Calculated properties

MS-PBEl run on rock-salt ZrC (Fm-3m), +3% biaxial strain in the (110) plane finished: DOS near EF (about ±0.2 eV) = 0.144 states/eV per atom, strain energy Es = 34.12 meV per atom, mean biaxial stress (tension positive) = 13.41 GPa
HSE03 run on tetragonal ZnRu2V (P4/mmm), -1% uniaxial strain along [110] finished: DOS near EF (about ±0.2 eV) = 0.520 states/eV per atom, average electron speed at the Fermi level = 4.371 10⁵ m/s, strain energy Es = 1.287 meV per atom, uniaxial stress (tension positive) = -3.151 GPa
OFR2 run on rhombohedral WTa4 (R-3m) finished: DOS near EF (about ±0.2 eV) = 1.079 states/eV per atom
MS0 run on Hf3CN2 (I4/mmm), on the lattice of Ti3CN2 finished: DOS near EF (about ±0.2 eV) = 0.193 states/eV per atom
r2SCAN meta-GGA run on tetragonal SnTi2Mg (P4/mmm) finished: DOS near EF (about ±0.2 eV) = 0.907 states/eV per atom, average electron speed at the Fermi level = 3.355 10⁵ m/s, polarization-averaged intraband plasma energy = 4.200 eV, intraband plasma frequency ωp (E ∥ ab) = 4.495 eV, c-axis Drude plasma frequency = 3.536 eV, orientation-averaged ρλ product = 10.95 10⁻¹⁶ Ω m²
HSE06 hybrid DFT run on trigonal Nb3TaC2Sb2 (P3m1) finished: DOS near EF (about ±0.2 eV) = 0.388 states/eV per atom
r2SCAN meta-GGA run on BaCu4As2 (Cmmm), +2.4% biaxial strain in the (100) plane finished: DOS near EF (about ±0.2 eV) = 0.351 states/eV per atom, mean biaxial stress (tension positive) = 2.996 GPa
r2SCAN meta-GGA run on tetragonal In2ZnZr (P4/mmm), at 1.5 GPa finished: DOS near EF (about ±0.2 eV) = 0.234 states/eV per atom, average electron speed at the Fermi level = 9.048 10⁵ m/s
DFT (PBEsol) run on hexagonal CuHfGe (P-6m2) (remark: doubtful: it relaxed to a cell whose proportions differ from the given one's by over 8%) finished: DOS near EF (about ±0.2 eV) = 0.423 states/eV per atom, polarization-averaged intraband plasma energy = 3.935 eV, intraband plasma frequency ωp (E ∥ ab) = 3.635 eV, c-axis Drude plasma frequency = 4.476 eV, orientation-averaged ρλ product = 15.27 10⁻¹⁶ Ω m², resistivity–mean free path product in the basal plane = 18.17 10⁻¹⁶ Ω m²
DFT-LDA run on cubic AgSr (Pm-3m), on the lattice of SrMg finished: DOS near EF (about ±0.2 eV) = 0.894 states/eV per atom, average electron speed at the Fermi level = 5.520 10⁵ m/s
OFR2 run on hexagonal Au5Ti (P-62m) (remark: doubtful: the average over energy may be far from the value at the Fermi level itself, and can even change the other way) finished: DOS near EF (about ±0.2 eV) = 0.644 states/eV per atom
WC run on tetragonal rhodium (Rh) (I4/mmm) finished: DOS near EF (about ±0.2 eV) = 1.508 states/eV per atom, average electron speed at the Fermi level = 5.213 10⁵ m/s
rev-vdW-DF2 run on ScTaP2 (P4/mmm) finished: DOS near EF (about ±0.2 eV) = 0.498 states/eV per atom, average electron speed at the Fermi level = 6.714 10⁵ m/s
DFT (PBEsol) run on AuIn2 (P4/nmm) finished: DOS near EF (about ±0.2 eV) = 0.359 states/eV per atom, polarization-averaged intraband plasma energy = 7.814 eV, intraband plasma frequency ωp (E ∥ ab) = 7.870 eV, c-axis Drude plasma frequency = 7.701 eV, orientation-averaged ρλ product = 10.02 10⁻¹⁶ Ω m², resistivity–mean free path product in the basal plane = 9.961 10⁻¹⁶ Ω m²
HISS run on cubic InPd2Ti (Fm-3m) finished: DOS near EF (about ±0.2 eV) = 0.629 states/eV per atom, average electron speed at the Fermi level = 4.367 10⁵ m/s, Voigt–Reuss–Hill shear modulus = 40.55 GPa, aggregate Young's modulus Y (VRH) = 112.4 GPa, single-crystal elastic constant C11 = 186.0 GPa, single-crystal elastic constant C12 = 152.2 GPa
HISS run on rhombohedral Ag5W (R32) finished: DOS near EF (about ±0.2 eV) = 0.478 states/eV per atom, Voigt–Reuss–Hill shear modulus = 35.58 GPa, aggregate Young's modulus Y (VRH) = 97.52 GPa, single-crystal elastic constant C11 = 225.3 GPa, single-crystal elastic constant C12 = 112.9 GPa, single-crystal elastic constant C13 = 68.76 GPa